Computed values

When CoIn intermetallic in P6/mmm, #191 is calculated with r2SCAN meta-GGA, the worst-axis ρ0λ is 21.5 ×10⁻¹⁶ Ω m² and the spin polarization of the current is 48 %.